According to DFT-PBEsol, a (10-10)-oriented surface of In2Sn7 in P-31m (9.9 Å slab) (remark: doubtful: the cells may differ in a second way, such as a distortion that only some of them made, so their differences needn't come from the stated change) has a specific surface energy of 0.5 J/m2.

At the rev-vdW-DF2 level, a (010)-oriented surface of TiAl5 in C2/m (17.1 Å slab) (remark: doubtful: it includes the strain energy of another functional's geometry) shows a specific surface energy of 1.0 J/m2.

According to SevenNet-0+D3(BJ) (machine-learned potential), the (10-10) surface of Na3LaCl6 in R-3 (8.1 Å film) (remark: doubtful: the cell, or its vacuum, may be too small for this result) has a specific surface energy of 0.3 J/m2.

According to DFT-PBEsol, a (10-10)-oriented surface of Rh2Co in P-3m1 (9.1 Å slab) has a specific surface energy of 2.7 J/m2.

According to DFT (r2SCAN), a (110)-oriented surface of chalcopyrite Ga0.5Al0.5As in I-42d (10.0 Å slab) has a specific surface energy of 0.8 J/m2.

At the hybrid DFT (HSE06) level, a (110)-oriented surface of Co4Pt5Cu in P4/mmm (7.6 Å slab) (remark: doubtful: it includes the strain energy of another functional's geometry) shows a specific surface energy of 1.8 J/m2.

According to hybrid DFT (HSE06), a (001)-oriented surface of MgCo4Ge6 in I-42m (12.9 Å slab) (remark: doubtful: it includes the strain energy of another functional's geometry) has a specific surface energy of 1.6 J/m2.

According to DFT-PBEsol, a (001)-oriented surface of Au4Al in P2_13 (10.4 Å slab) has a specific surface energy of 1.2 J/m2.

At the DFT (LDA) level, a (100)-oriented surface of PtPd8Zn2 in C2/m (13.4 Å slab) (remark: doubtful: it includes the strain energy of another functional's geometry) shows a specific surface energy of 2.4 J/m2.

According to DFT-PBEsol, a (100)-oriented surface of Ca6ZnAl in I4/mmm (10.5 Å slab) has a specific surface energy of 0.6 J/m2.

At the SevenNet-l3i5 (machine-learned potential) level, a (100)-oriented surface of YScSi in I4/mmm (6.3 Å slab) shows a specific surface energy of 1.1 J/m2.

At the DFT-PBEsol level, the (100) surface of Zn5Se2Te3 in Imm2 (4.2 Å film) shows a specific surface energy of 0.3 J/m2.

At the MACE-MPA-0 (machine-learned potential) level, a (110)-oriented surface of Sr3BeN2O in P4/mmm (13.2 Å slab) shows a specific surface energy of 0.5 J/m2.

At the WC level, the (100) surface of MgCdZn4O6 in C2/m (6.5 Å film) (remark: doubtful: it includes the strain energy of another functional's geometry) shows a specific surface energy of 1.2 J/m2.

According to MACE-MPA-0 (machine-learned potential), a (110)-oriented surface of Ba2CaFeO6 in Fm-3m (8.7 Å slab) has a specific surface energy of 1.2 J/m2.

At the HISS level, the (100) surface of CoPS in Pmn21 (13.4 Å film) (remark: doubtful: it includes the strain energy of another functional's geometry) shows a specific surface energy of 1.9 J/m2.

At the DFT-PBEsol level, a (100)-oriented surface of ZrIrAs in Imm2 (4.1 Å slab) shows a specific surface energy of 1.8 J/m2.

At the HSE12 level, a (10-10)-oriented surface of Ir2B3 in P6_3/mmc (8.0 Å slab) (remark: doubtful: it includes the strain energy of another functional's geometry) shows a specific surface energy of 1.8 J/m2.

At the DFT (r2SCAN) level, a (001)-oriented surface of PdCu2 in I4/mmm (17.8 Å slab) shows a specific surface energy of 1.9 J/m2.

At the HSE12 level, a (11-20)-oriented surface of Zr2NiAsP in P6_3/mmc (7.6 Å slab) (remark: doubtful: it includes the strain energy of another functional's geometry) shows a specific surface energy of 1.9 J/m2.

At the DFT-PBEsol level, the (110) surface of LaYAgAl in F-43m (5.2 Å film) shows a specific surface energy of 1.0 J/m2.

At the PET-OMAD-S (machine-learned potential) level, a (11-20)-oriented surface of ordered Ga0.5Al0.5P in R-3m (5.8 Å slab) shows a specific surface energy of 1.0 J/m2.

At the HSEsol level, the (100) surface of Pb3Sn2SSe4 in I4/mmm (6.4 Å film) (remark: doubtful: it includes the strain energy of another functional's geometry) shows a specific surface energy of 0.6 J/m2.

At the DFT (r2SCAN) level, a (010)-oriented surface of Ta4TiC5 in Immm (6.6 Å slab) shows a specific surface energy of 1.7 J/m2.